DFT results

At the LDA on r²SCAN geometries level, glide on (10-10) with slip vector 1/3[-12-10] in Si (P6₃/mmc) (cut through the narrow interlayer gap, 1.11 Å wide) (remark: not checked against measurements) shows a unstable stacking fault energy (relaxed only along the normal) of 2205 mJ/m².
According to RPBE ΔSCF on r²SCAN+rVV10 geometries, a C atom (in CH3; bonded to 3 H, and to 2 Rh of the surface; one of 2 alike) of reacted SiMe3(NHSiMe3) (split into C4H13NSi2 (on Rh) and 2 × CH3 (on Rh)) on bare Rh(111) (coverage 1.01 per nm²) (remark: its lab check passed, but had no case like this; other products may be lower) has a core-level C 1s binding energy (from the Fermi level, calibrated to one measured line) of 284.02 eV.
According to r²SCAN with semicore states, an O atom (bonded to 3 In and 1 Ga at 1.90 to 2.35 Å) in amorphous In-Ga oxide (In:Ga = 3:1) (defect-free, quenched sample 3) (remark: such values missed their lab check; a learned potential made the glass) has a quadrupole coupling C_Q of ¹⁷O of -3.11 MHz.
At the transition-state theory on rev-vdW-DF2//r²SCAN+rVV10 level, the reaction O-H* + Ru(C6H6)(chd) → O-Ru(C6H6)(chd·H)* (Ru(C6H6)(chd) = (benzene)(1,3-cyclohexadiene)ruthenium) on amorphous WO₃ with 4.1 × 10¹⁴ OH/cm² (model of W native oxide) (surface cell area 1.46 nm², p = 10 Pa) (remark: this method missed its lab check on sticking probabilities; a lower path may exist; one patch of a glass that a learned potential made; the product can fall back, so it assumes a further step that takes 1 s; the saddle may be that of another motion) shows a log10 of the net rate per site in s⁻¹, ignoring competing reactions (150 °C) of -5.7, a log10 of the net rate per site in s⁻¹, ignoring competing reactions (250 °C) of -7.6, a log10 of the net rate per site in s⁻¹, ignoring competing reactions (350 °C) of -8.8 and a log10 of the net rate per site in s⁻¹, ignoring competing reactions (450 °C) of -9.7.
According to HISS, an O(Hf)3 dangling-bond defect near the a-HfO₂/ML-WS₂ interface (within non-crystalline HfO₂, 1.9 Å from interface no. 1) (remark: one site in one model; one charge is only metastable; the glass itself may hold the carrier; the same calculation in HSE06 missed its lab check) has a transition level above valence band of monolayer WS2 (0/-1) of -0.49 eV.
According to ωB97M-V/SMD//B3LYP-D4 with no outer waters and a literature proton hydration energy, the aqueous equilibrium C4H5O4⁻ ⇌ C4H4O4²⁻ + H⁺ (ligand, in any protonation state: succinate) (remark: this method missed its lab check; the method's mean absolute error on like measurements is 3.0 log units) has a pKa at 25 °C of 7.9 and a standard Gibbs energy of reaction at 25 °C of 44.9 kJ/mol.
At the optB88-vdW//rev-vdW-DF2 level, the reaction Ru(acac)* → Ru* + acac* on Al-terminated RuAl(100) (acac: acetylacetonate) (remark: this method puts whole depositions too far uphill) shows a reaction energy (each species adsorbed separately) of 0.27 eV.
At the r2SCAN level, W (Im-3m) (in shear on (112) along [-1-11], other stresses relaxed) shows a volume change (at 19.2% shear strain) of 1.3 % and a volume change (at 21% shear strain) of 1.4 %.